We ran HSE06 hybrid DFT on the neutral Cᵢ defect in tetragonal SrIn₆Ga₂ intermetallic in No. 123 (36-atom simulation cell) and found that its DOS within ~0.4 eV of EF is 0.361 states/eV per atom.